Calculated properties

With r2SCAN+rVV10, we obtain for the (110) surface of Heusler Ni2MnSn (Fm-3m) (6.3 Å film) an electronic DOS in a window of about ±0.2 eV centered on the Fermi energy of 0.493 states/eV per atom, a spin polarisation of the electronic states near the Fermi level of -15.57 % and a maximum atom-resolved spin moment of 4.035 Bohr magnetons.

Calculations on the MnP-type NiSi (100) surface (Pnma, #62) (13.0 Å slab) with DFT (PBE) yield an electronic DOS in a window of about ±0.2 eV centered on the Fermi energy of 0.455 states/eV per atom.

With DFT (PBE), we obtain for the (001) surface of rutile VO2 (P42/mnm) (4.3 Å film) an electronic DOS in a window of about ±0.2 eV centered on the Fermi energy of 0.335 states/eV per atom, a spin polarisation of the electronic states near the Fermi level of 98.05 % and a maximum atom-resolved spin moment of 0.644 Bohr magnetons.

With DFT-LDA, we obtain for a sheet of NbSSe (P-3m1) (2 layers) an electronic DOS in a window of about ±0.2 eV centered on the Fermi energy of 0.868 states/eV per atom.

Calculations on the (010) surface of TaMo (Cmmm) (14.0 Å film) with DFT (PBEsol) yield an electronic DOS in a window of about ±0.2 eV centered on the Fermi energy of 0.795 states/eV per atom.

With DFT (PBE), we obtain for Bi₂Pt (I4/mmm, #139) an electronic DOS in a window of about ±0.2 eV centered on the Fermi energy of 0.434 states/eV per atom and a mean Fermi speed of 7.614 10⁵ m/s.

With DFT (PBEsol), we obtain for the CdAg₂Li (110) surface (Fm3̄m, #225) (6.9 Å slab) (remark: doubtful) an electronic DOS in a window of about ±0.2 eV centered on the Fermi energy of 0.378 states/eV per atom.

Calculations on a (010)-oriented slab of Al₅Mg (slab thickness ca. 7 Å, Miller indices {110} referred to the underlying cubic lattice) with PBE+D4 yield an electronic DOS in a window of about ±0.2 eV centered on the Fermi energy of 0.476 states/eV per atom.

With DFT (PBEsol), we obtain for CoPtNi (I4mm) an electronic DOS in a window of about ±0.2 eV centered on the Fermi energy of 1.113 states/eV per atom, a mean Fermi speed of 3.207 10⁵ m/s, a spin polarisation of the electronic states near the Fermi level of -65.65 %, a VRH shear modulus G of 114.7 GPa, an E_Hill of 297.7 GPa and a C11 of 450.6 GPa.

With vdW-DF-cx, we obtain for IrNiSi₂ (Pmn2₁, #31) an electronic DOS in a window of about ±0.2 eV centered on the Fermi energy of 0.178 states/eV per atom.

With r2SCAN+rVV10, we obtain for the MoFeSi₂ (100) surface (P2₁, #4) (13.9 Å slab) an electronic DOS in a window of about ±0.2 eV centered on the Fermi energy of 0.579 states/eV per atom, a spin polarisation of the electronic states near the Fermi level of -19.68 % and a maximum atom-resolved spin moment of 2.234 Bohr magnetons.

Calculations on PtZrSi₂ (Pmn2₁, #31) with r2SCAN meta-GGA yield an electronic DOS in a window of about ±0.2 eV centered on the Fermi energy of 0.261 states/eV per atom.